First-principles data

quartz (silicon dioxide) [No. 154], nearest-neighbor B_{Si}–Hᵢ pair, charge -1, spin 1/2, about C1 symmetry, nucleus: O with 2 Si at 1.60 to 1.61 Å, 2.38 Å from the atom with the most spin
functional: PBEsol on HSE06 geometries
remark: this charge is never the stable one
¹⁷O A_iso: -26.7 MHz
¹⁷O dipolar hyperfine coupling T (A∥ = a_iso + 2T): -3.70 MHz
CQ(¹⁷O): -5.30 MHz
integrated spin magnetization in the atom's Voronoi volume: 0.023 electrons

Si-O bond breaking by H2O, with assistance from H₃PO₄, in the water-solvated Si(OSiH₃)₃-OH cluster model of SiO₂, associative pathway, 3 additional explicit waters, etchant concentration 1 mol/L
functional: ωB97M-V/C-PCM//B3LYP-D4
remark: this method missed its lab check; the change with temperature is unreliable
log10 of the reaction rate per bond in 1/s from the Eyring equation at 80 °C with 1 M etchant: -0.9
log10 of the reaction rate per bond in 1/s from the Eyring equation at 160 °C with 1 M etchant: -0.5

N on O's site in amorphous In-Ga-Zn oxide (In:Ga:Zn = 1:2:1), at an O site originally bonded to Ga at 1.86 Å, In at 2.06 Å, In at 2.16 Å
functional: DD-PBE0
remark: a learned potential made the glass; not checked against measurements, and a related check on crystals missed; one site in one model; may include the glass's own relaxation
(+/-) level's depth below the conduction band minimum: 1.35 eV
(+/-) level relative to the valence band maximum: 2.41 eV

S substituting for Al at the Σ9 (221)[1-10] symmetric tilt grain boundary in CsCl-type RuAl, 1.25 solute atoms per nm²
functional: r²SCAN + Landauer transport
remark: this method missed its lab check on pure metals' clean boundaries; may not be converged
excess specific resistance relative to the clean boundary: 0.048 fΩ m²
specific resistance: 0.898 fΩ m²
mean electron reflectance: 55.3 %
Landauer conductance per unit area: 0.6161 ×10¹⁵ S/m²

insertion GeCl₄(g) + SiCl₂(g) → GeCl₃SiCl₃(g)
functional: ωB97X-D3(BJ)
d(Ge–Cl) of the broken bond in the product: 3.55 Å
residual Ge···Cl Mayer bond order in the product after cleavage of that bond: 0.02
distance between the newly bonded Ge and Si atoms in the product: 2.35 Å
Mayer bond order of the new Ge-Si bond in the product: 0.85
distance between the newly bonded Si and Cl atoms in the product: 2.02 Å
Mayer bond order of the new Si-Cl bond in the product: 1.26

bare Ru(0001) versus amorphous SiO2 with 4.1 OH per nm², initial uptake of tricarbonyl(trimethylenemethane)ruthenium after the inhibitor thiophene (100 Pa; a full layer wherever it stays), precursor at 10 Pa
functional: transition-state theory on optB88-vdW//r²SCAN+rVV10 (no better than guessing on published processes)
remark: r2SCAN+rVV10 missed its lab check on sticking probabilities; first steps on ideal surfaces, not a film's selectivity; one patch of a glass that a learned potential made; the reference surface relaxed to a lower form; the slab has a lower form; this approach missed its lab check on selectivity; uptake on Ru(0001) may be too high
log10 of the relative uptake rate on Ru(0001) versus SiO₂ at 150 °C: 0.8

Au (gold) [No. 225], free-standing [110] NW (diameter 0.55 nm), 4 atoms in one repeat length
functional: r2SCAN
mean bond-length relaxation (d_relaxed − d_ideal)/d_ideal from the ideal cut: -1.4 %
greatest width of the nanowire between atomic centres: 3.4 Å

SiHF₂* → SiF₂* + H* on Mo(110)
functional: harmonic transition-state theory on optB88-vdW//rev-vdW-DF2
remark: the same calculation in rev-vdW-DF2 missed its lab check on barriers
log10(kf/s⁻¹) at 200 °C: 12.7
log10(kf/s⁻¹) at 300 °C: 12.8
log10(kf/s⁻¹) at 400 °C: 12.9
log10 kb (s⁻¹ per site, unit coverages) at 300 °C: 11.5

gas-phase reaction HfCl3(NHEt) → HfCl3(NH2) + C2H4
functional: ωB97M-V//PBE0-D3(BJ)
remark: not checked against measurements
ΔH‡ (298 K), one step: 310.8 kJ/mol
ΔG^‡ for one step at 298 K, 1 bar: 310 kJ/mol
ΔG^‡ for one step at 500 K, 1 bar: 309 kJ/mol
ΔG^‡ for one step at 700 K, 1 bar: 307 kJ/mol

W(110)/a-Al₂O₃/W(110) stack with 6.2 extra O atoms per nm², model's 6 W atoms bonded to eight W and two O in the electrode in a stack
functional: PBEsol on r²SCAN geometries
remark: atoms' shifts narrowly missed their lab check; one small model of the interface; the stack has a lower, rebuilt form
mean initial-state W 4f binding energy shift relative to the electrode-interior average: 0.46 eV
min. initial-state W 4f BE shift vs. the mean BE inside the electrode: 0.20 eV
highest W 4f binding energy shift in the initial-state approximation, relative to the average binding energy in the electrode interior: 0.58 eV

gas-phase reaction WCp(CO)2(NO) → WCp(CO)(NO) + CO
functional: a collision-limit estimate on PBE0-D3(BJ)
remark: not checked against measurements; a ground state's spin is unsure
log10 k∞ (s⁻¹), upper bound, 200 °C: -11.8
log10 k∞ (s⁻¹), upper bound, 300 °C: -6.5
log10 k∞ (s⁻¹), upper bound, 400 °C: -2.9

gas-phase reaction [AlH2(NEtMe)]2 → 2 AlH2(NEtMe)
functional: ωB97M(2)//PBE0-D3(BJ)
remark: not checked against measurements
reaction enthalpy for dissociation at 298 K: 229.8 kJ/mol

gaseous IrCl2Br, name: bromodichloroiridium
functional: ωB97M-V//ωB97X-D3(BJ)
weight of Ir-centered 5d orbitals in the vertical-ionization hole orbital: 62 %
weight of Br-centered 4p orbitals in the vertical-ionization hole orbital: 33 %
weight of Cl-centered 3p orbitals in the vertical-ionization hole orbital: 5 %
rms radius of the hole orbital for vertical ionization: 1.7 Å

scission of chemisorbed RuCl(CO)₃ into adsorbed Ru(CO)₃ and adsorbed Cl on CsCl-type RuSi(110) with Ru/Si termination
functional: r²SCAN+rVV10//rev-vdW-DF2
remark: this method puts whole depositions too far uphill
ΔEr (each adsorbed species calculated separately): 0.10 eV

wurtzite-type AlN substituted with calcium on 12.5% of the cation sites and compensating nitrogen vacancies on 4.17% of the nitrogen sites, cell and ions relaxed to zero stress, one Al₄₂Ca₆N₄₆ SQS cell, single ferroelectric domain
functional: HSE06
remark: not checked against measurements
elastic constant C11: 295 GPa
elastic constant C12: 119 GPa
elastic constant C13: 103 GPa
elastic constant C33: 279 GPa
elastic constant C44: 98 GPa

gas-phase reaction Ru(C6H6)(chd) → Ru(chd) + C6H6, chd: 1,3-cyclohexadiene
functional: a collision-limit estimate on PBE0-D3(BJ) with Lindemann falloff
remark: not checked against measurements
log10 of an upper bound on the rate constant in s⁻¹ at 300 °C, in 100 Pa of N₂: -8.3

W(110) (clean surface), C atom (bonded to O and Ru, and to 3 W of the surface; one of 3 alike) of intact adsorbed tricarbonyl(2,3-dimethylbutadiene)ruthenium, adsorbate coverage of 0.88 per nm²
functional: RPBE ΔSCF on r²SCAN+rVV10 geometries
remark: its lab check passed, but had no case like this; at best metastable, as a reacted form is lower
binding energy of the C 1s photoemission line (zero at the Fermi level, calibrated using one measured line): 284.79 eV

Ta2N [P-31m], Cl trapped at a vacancy of Ta, Cl next to 5 Ta and 4 N, including the vacancy's formation, Cl taken from HCl with release of H2, removed Ta referred to the pure element
functional: RPBE on rescaled r²SCAN geometries
remark: not checked against measurements
E_sol (no ZPE): 4.25 eV
dissolution energy with r2SCAN zero-point correction: 4.25 eV

Ni substituting for one Si atom at a depth of 3.1 Å in Si-terminated PtSi(011), Ni relaxes to an off-site position, axes chosen so that b < a < c
functional: BEEF-vdW on rescaled rev-vdW-DF2 geometries
remark: the same calculation in rev-vdW-DF2 missed its lab check on pure metals
substitution energy relative to bulk Si and ferromagnetic bulk Ni: 0.83 eV
segregation energy relative to the equivalent site 5.1 Å below the surface (negative if this site is favored): 0.02 eV

amorphous mixed oxide of indium, gallium and zinc in the atomic proportions 1:3:2, Zn atom (bonded to 4 O at 1.90 to 2.17 Å), defect-free, melt-quenched sample 3
functional: r²SCAN with semicore states
remark: such values missed their lab check; a learned potential made the glass; the sign means little, as η is near 1
⁶⁷Zn C_Q: -24.5 MHz

AlN (amorphous), reaction Al-N + HF → Al-F + H-N of one molecule with one Al-N bond, attack at the Al of one AlN4 unit, on a typical 1.86 Å bond whose leaving N is shared by 4 Al at 84°, 112° and 136° to it
functional: r²SCAN+rVV10
remark: this method missed its lab check on reaction energies; a learned potential made the glass; other bonds change too; the search is unsure in glasses with a metal; the molecule falls apart with no barrier; the attacked bond doesn't fully break
ΔrG at 25 °C and gas partial pressures of 1 bar each: 0.49 eV
ΔrG at 400 °C and gas partial pressures of 1 bar each: 1.09 eV
ΔrG at 900 °C and gas partial pressures of 1 bar each: 1.86 eV

(110) 180° DW in the tetragonal phase of PbTiO₃
functional: PBEsol
remark: not checked against measurements
domain wall energy: 197.1 mJ/m²
barrier to domain-wall propagation by one step, whole wall moving together: 158.7 mJ/m²
ΔP (across the wall): 204.2 μC cm⁻²

gas-phase reaction SiMe3(OEt) + H2O → SiMe3(OH) + EtOH
functional: transition-state theory on CCSD(T)//PBE0-D3(BJ)
remark: not checked against measurements; the barrier from the reactants' complex may be much higher
log10 of the effective first-order rate constant in s⁻¹ for 100 Pa of coreactant at 200 °C: -12.3
log10 of the effective first-order rate constant in s⁻¹ for 100 Pa of coreactant at 300 °C: -9.8
log10 of the effective first-order rate constant in s⁻¹ for 100 Pa of coreactant at 400 °C: -8.1

β-Si3N4 [P63/m], Ge on Si's site next to a vacancy of N, on the N site with 3 Si neighbours at a mean 1.74 Å, net spin 0 μB at charge -1 and 1 μB at charge -2, in a metastable form at charge -1
functional: HSE06
remark: such energies were too low in their lab check
vertical PL energy, conduction band electron captured by the defect at q = -1: 0.13 eV
vertical excitation energy from the defect level to the CBM, initial charge state -2: 2.09 eV
vertical transition energy for radiative hole capture, initial charge state -2: 3.68 eV
vertical excitation energy from the VBM to the defect level, initial charge state -1: 5.63 eV